DFT results

According to evGW@r²SCAN, Cs2NaTlF6 (Fm-3m, #225) has a calculated band gap of 8.2 eV. According to TPSSh, KNa2InCl6 (R-3) has a calculated band gap of 4.9 eV. According to DFT-PBEsol, RbSbTe2 (R3m, #160) has a volume of 36 Å³ per atom. At the DFT-HSE06 level, MgZn3Se2Te2 (P3m1, #156) shows a volume of 27 Å³ per atom.